Simulation summary

| Crystal | Space group | Case | Method | Result |
|---|---|---|---|---|
| HfZrS4 | - | sheet | MACE-MPA-0 (machine-learned potential) | formation energy -1.55 eV/atom |
| Ru4Sn3Si | No. 146 | - | r²SCAN | volume 16.3 Å³/atom |